DFT results

[HSE06] monoclinic hafnium(IV) oxide, calcium-on-hafnium substitution (Ca_Hf), most favourable atomic arrangement for each defect charge (remark: not checked against measurements): ΔV_rel (q = -2, EF = EV) = 8.7 Å³, relaxation volume in charge state -2 with the Fermi level at the conduction band minimum = 8.6 Å³, strain derivative of the defect formation energy, dE_f/dε, for biaxial tension in the (001) plane, q = -2, EF at the VBM = -222 meV/%, formation energy strain slope, uniaxial tension ∥ [100], q = -2, EF − E_VBM = 0 = -127 meV/%
[HSE06 on r2SCAN geometries] Si-doped GaAs (F-43m, 6.25% of Ga sites substituted, 1.4×10²¹ cm⁻³), neutral dopants arranged periodically, fixed undoped r2SCAN cell, without spin-orbit interaction (remark: this method missed its lab check; the sampled k-points may miss some valleys): optical bandgap increase of the undoped host with as many excess electrons in a homogeneous neutralizing background = 0.875 eV, m*_opt (undoped host + jellium, same electron concentration) = 0.233 m₀, unscreened plasma frequency of the undoped host with the same number of electrons in a jellium background = 2.85 eV
[harmonic transition-state theory on RPBE//rev-vdW-DF2] N₂H₄* + O* -> NH₂NH* + OH* on Mo (110) (remark: the barrier may be too low, as DFT didn't follow the whole path): 200 °C forward rate constant per site at unit coverages, log10(k/s⁻¹) = 6.3, 300 °C forward rate constant per site at unit coverages, log10(k/s⁻¹) = 7.4, 400 °C forward rate constant per site at unit coverages, log10(k/s⁻¹) = 8.2, 300 °C reverse rate constant per site at unit coverages, log10(k/s⁻¹) = 7.4
[LDA] a 3-layer stack of InSe in AbbA BccB AbbA stacking, sites lettered from the bottom, anions in capitals, doped by two symmetric gates, carriers at 300 K, atoms held fixed, steps are vacuum above minus below, each extrapolated to the plane midway between the outermost atoms (remark: the same calculation in r2SCAN+rVV10 missed its lab check): electrostatic potential difference across the stack at an electron concentration of 3×10¹³ cm⁻² = 0.1 mV